Calculations on tetragonal Sn₆Cu₃Sm₂(001) surface (space group I4mm) with RPBE yield a H adsorption energy (RPBE) of 0.30 eV.
Calculations on monoclinic CoFeP₄(001) surface (space group P2₁/c) with RPBE yield a H adsorption energy (RPBE) of -0.26 eV.